Calculated properties

| Formula | Case | Method | Remark | Result |
|---|---|---|---|---|
| V_O in a-In-Ga-Zn-O (In:Ga:Zn = 2:1:2) | N = 161 atoms, sample 7 | HISS + transition-state theory with r²SCAN prefactors | a learned potential made the glass; not checked against measurements; the highest saddle's energy is only estimated | log10 of the defect diffusion coefficient in cm²/s for charge state +2 at 100 °C -22.4; log10 of the defect diffusion coefficient in cm²/s for charge state +2 at 200 °C -17.7; log10 of the defect diffusion coefficient in cm²/s for charge state +2 at 300 °C -14.6; log10 of the defect diffusion coefficient in cm²/s for charge state +2 at 400 °C -12.4 |
| 2H-tungsten(IV) selenide | Zn interstitial | G0W0 from r²SCAN + r²SCAN+rVV10 relaxation energies | a lower state may be missing; not converged with the cell's size; not checked against measurements | ε(2+/1+) − Ev 0.41 eV; ε(1+/0) − Ev 0.78 eV |
| Si(100)-(2×1) with every dimer capped by one OH and one H, the OH groups aligned on one side of the row | Cl atom (bonded to Al; accepting an H bond from O) of intact adsorbed AlMe2Cl, surface concentration Γ = 0.85 nm⁻² | r²SCAN+rVV10 | - | bond length d(Cl-Al) 2.20 Å; H···A distance as acceptor A in O–H···A 2.25 Å; vertical position with respect to the top non-H surface atom prior to adsorption 1.4 Å |
| CH-covered Sc/Si-terminated ScSi(010) (c < a < b setting) | slab area 1.16 × 10⁻¹⁴ cm² per cell | rev-vdW-DF2 | not checked against measurements; the program warned about an electronic state | ΔEf per adsorbate at 0.9 nm^-2 vs. CH₄(g) and H₂(g), mean 1.34 eV; ΔEf per adsorbate at 3.4 nm^-2 vs. CH₄(g) and H₂(g), mean 1.38 eV; ΔEf per adsorbate at 5.2 nm^-2 vs. CH₄(g) and H₂(g), mean 1.35 eV; ΔEf per adsorbate at 6.9 nm^-2 vs. CH₄(g) and H₂(g), mean 1.37 eV; ΔEf per adsorbate at 7.7 nm^-2 vs. CH₄(g) and H₂(g), mean 1.36 eV; ΔEf per adsorbate at 8.6 nm^-2 vs. CH₄(g) and H₂(g), mean 1.41 eV |
| amorphous In-Ga-Zn oxide (In:Ga:Zn = 1:3:2) | O atom (bonded to 2 Ga and 1 Zn; 3.84 Å from the defect) at interstitial H (charge -1; as H on metal; nearest metals Zn at 1.8 Å, In at 1.8 Å, Ga at 2.6 Å, Zn at 2.9 Å and Zn at 3.0 Å) | r2SCAN | such values missed their lab check; a learned potential made the glass; usually not the lowest form at this charge | ¹⁷O NMR quadrupolar coupling parameter C_Q 5.51 MHz; asymmetry parameter of the nuclear quadrupole interaction 0.83 |
| Ti-doped polar orthorhombic ZrO₂ (Pca2₁) with Ti on 6.25% of cation sites | (111) layer under equibiaxial strain of -3%, one Zr₃₀Ti₂O₆₄ special quasi-random cell, domain-wall-free switching with interchange of spacer and polar sublayers | r²SCAN+rVV10 | not checked against measurements | ΔE(reversed − initial), same dopant site occupancy 0.0 meV per formula unit; spontaneous polarization Ps (half the switched charge along c) 61.7 μC/cm2; spontaneous polarization along the film normal 37.2 μC/cm2 |
| gaseous Ir(C5Me5)(C2H4)2 | name: bis(ethylene)(pentamethylcyclopentadienyl)iridium | r²SCAN-D4//ωB97X-D3(BJ) | not checked against measurements | vertical IE 6.75 eV; adiabatic ionisation energy 6.33 eV |
| the transition state in the aqueous cleavage of the Hf-O bond of Hf(OH)3-OHf(OH)3 (a cluster model of HfO2) by OH⁻ | no further explicit waters, etchant at 1 mol/L, hydrolysis; at this point: Hf-O breaks | B3LYP-D4/C-PCM | - | length of the Hf–O bond to the leaving group 3.129 Å; absolute value of the imaginary frequency 101 1/cm |
| (-311) twin plane in monoclinic HfO₂ | - | HSE06 | not checked against measurements | interfacial energy of the grain boundary 1.204 J/m2 |
| O-deficient, Al-doped monoclinic HfO₂ (P21/c), 6.25% of cation sites holding Al and 1.56% of O sites empty for charge neutrality | polar-phase (001) in-plane lattice, ε∥ = +1%, this phase in its lowest-energy epitaxial orientation, single quasirandom Hf₃₀Al₂O₆₃ supercell | r²SCAN+rVV10 | - | effective number of nearest neighbors of Al 5.2; mean bond length at Al sites 1.916 Å; effective number of nearest neighbors of Hf 6.6; mean bond length at Hf sites 2.111 Å; effective number of nearest neighbors of O 3.3; mean bond length at O sites 2.099 Å |
| reaction Mo(CH3NCH2)(N(CH3)2)* → Mo(N(CH3)2)* + CH3NCH2* on Mo(110) | - | r²SCAN+rVV10//rev-vdW-DF2 | the same calculation in rev-vdW-DF2 missed its lab check | activation barrier relative to the adsorbed reactant 1.04 eV |
| H atom transfer from adsorbed CH₂NH to the Si-terminated Mo₃Si(110) surface, leaving CHNH* | - | r²SCAN+rVV10//rev-vdW-DF2 | not checked against measurements | reaction energy relative to isolated adsorbed species, without coadsorbate interactions 0.44 eV |
| the third transition state in the aqueous cleavage of the Ga-Sb bond of Ga(OH)2(H2O)-SbH2 (a cluster model of GaSb) by HCl | 3 further explicit waters, etchant at 1 mol/L, its parts already together, a path on which the metal first binds the new group; at this point: Ga-O forms and Ga-Sb breaks | B3LYP-D4/C-PCM | - | length of the Ga–Sb bond to the leaving group 2.703 Å; absolute value of the imaginary frequency 74 1/cm; d(Ga–O) of the forming bond 2.883 Å; forming bond–leaving group bond angle 165 degrees |
| isolated Al adatom on Ag(111) | - | RPBE | the same calculation in r2SCAN+rVV10 missed its lab check on metal adatoms | adsorption energy referenced to the isolated gas-phase atom (negative if bound) -2.029 eV |
| amorphous In-Ga-Zn-O (In:Ga:Zn = 1:3:6) | O atom (bonded to 1 Ga and 2 Zn at 1.83 to 1.97 Å), quenched, defect-free, sample ID 4 | HSE06 on r²SCAN geometries | such values missed their lab check; a learned potential made the glass | ¹⁷O NMR quadrupolar coupling parameter C_Q 6.49 MHz |
| Al₂O₃ in non-crystalline form | reaction Al-O + H2 → Al-H + H-O of one molecule with one Al-O bond, for one representative 1.78 Å Al–O bond, attacked Al coordinated by 5 O, leaving O by 3 Al, at 129° and 136° to the breaking bond | r²SCAN+rVV10 | a learned potential made the glass; other bonds change too; the attacked bond doesn't fully break | ΔE_ZPE for the reaction (starting from the free gas and the empty glass) 0.26 eV |